We ran r2SCAN on CsSc4RuS4 (space group No. 166) and found that its volume per atom is 21 Å^3/atom. We ran r2SCAN on a (10-10) slab of Mg3Pt3Au2Be (space group No. 189) and found that its work function is 4.3 eV. We ran r2SCAN on a (111) slab of NiZn3 (space group No. 139) (NSP calculation) and found that its work function is 4.5 eV. When Rb4Y3BiO8 (space group No. 194) is calculated with r2SCAN+rVV10, the volume per atom is 17 Å^3/atom.